Simulation summary

formula	system	functional	remark	result
non-crystalline InGaZnO₄ formed by cooling at 3 kelvin per picosecond	O atom (bonded to 1 In and 3 Zn; 3.53 Å from the defect) at an O vacancy (charge +2; the missing O was bonded to 2 In, 1 Ga and 1 Zn; nearest metals In at 2.0 Å, Zn at 2.1 Å, Ga at 2.3 Å, In at 2.8 Å and In at 2.8 Å)	r2SCAN meta-GGA	such values missed their lab check; a learned potential made the glass; includes a lasting rearrangement of the glass	nuclear quadrupole coupling constant C_Q of ¹⁷O -2.74 MHz; quadrupole asymmetry parameter η 0.42
a-In–Ga–Zn–O with cation ratio In:Ga:Zn = 4:2:3	O atom (bonded to 3 In at 2.10 to 2.13 Å), defect-free, melt-quenched sample 1	r2SCAN meta-GGA	such values missed their lab check; a learned potential made the glass	nuclear quadrupole coupling constant C_Q of ¹⁷O 4.34 MHz; quadrupole asymmetry parameter η 0.11
am-In₂O₃	O atom (bonded to 4 In; to 3 In without the defect; 2.72 Å from the defect) at an O vacancy holding one H (charge -1; as H on metal; the missing O was bonded to 3 In; nearest metals In at 1.4 Å, In at 1.9 Å, In at 2.3 Å, In at 3.1 Å and In at 3.8 Å)	HSE06 on r²SCAN geometries	such values missed their lab check; a learned potential made the glass; metals trap two of the electrons, and in HSE06 such forms are almost never as stable as charge +1	nuclear quadrupole coupling constant C_Q of ¹⁷O 3.92 MHz
amorphous indium-gallium oxide (1:1 In:Ga)	O atom (bonded to 2 In and 1 Ga; 3.17 Å from the defect) at an O vacancy (charge 0; the missing O was bonded to 3 In and 1 Ga; nearest metals Ga at 1.8 Å, In at 1.8 Å, In at 2.2 Å, In at 2.5 Å and Ga at 3.3 Å)	HSE06 on r²SCAN geometries	such values missed their lab check; a learned potential made the glass	nuclear quadrupole coupling constant C_Q of ¹⁷O 5.68 MHz
amorphous indium-zinc oxide (1:1 In:Zn)	O atom (bonded to 2 In and 2 Zn; 3.34 Å from the defect) at an O vacancy holding two H (charge +2; as one H on metal and a hydroxyl; the missing O was bonded to 3 In and 1 Zn; nearest metals Zn at 1.9 Å, In at 2.2 Å, In at 2.2 Å, In at 2.7 Å and Zn at 3.3 Å)	r2SCAN meta-GGA	such values missed their lab check; a learned potential made the glass; the structure isn't a minimum in HSE06	nuclear quadrupole coupling constant C_Q of ¹⁷O -2.73 MHz; quadrupole asymmetry parameter η 0.84
a-In–Ga–Zn–O with cation ratio In:Ga:Zn = 2:2:1	O atom (bonded to 3 In; 3.08 Å from the defect) at interstitial H (charge -1; as a hydroxyl; nearest metals Zn at 2.4 Å, Ga at 2.5 Å, In at 2.5 Å, In at 3.0 Å and Ga at 3.2 Å)	LAK on r²SCAN geometries	such values missed their lab check; a learned potential made the glass; it may ionize in a larger cell; metals trap two of the electrons, and in HSE06 such forms are almost never as stable as charge +1	nuclear quadrupole coupling constant C_Q of ¹⁷O 4.05 MHz
a-In–Ga–Zn–O with cation ratio In:Ga:Zn = 2:1:1	O atom (bonded to 1 In, 1 Ga and 1 Zn; 3.22 Å from the defect) at an O vacancy holding one H (charge +1; as H on metal; the missing O was bonded to 2 In and 2 Zn; nearest metals Zn at 1.8 Å, Zn at 2.0 Å, In at 2.3 Å, In at 2.6 Å and Ga at 3.4 Å)	LAK on r²SCAN geometries	such values missed their lab check; a learned potential made the glass	nuclear quadrupole coupling constant C_Q of ¹⁷O 4.17 MHz
amorphous indium-zinc oxide (1:5 In:Zn)	O atom (bonded to 3 Zn; 2.78 Å from the defect) at an O vacancy holding one H (charge -1; as H on metal; the missing O was bonded to 4 Zn; nearest metals Zn at 1.8 Å, Zn at 1.9 Å, Zn at 2.2 Å, Zn at 2.8 Å and Zn at 3.4 Å)	LAK on r²SCAN geometries	such values missed their lab check; a learned potential made the glass; it may ionize in a larger cell; metals trap two of the electrons, and in HSE06 such forms are almost never as stable as charge +1	nuclear quadrupole coupling constant C_Q of ¹⁷O 2.98 MHz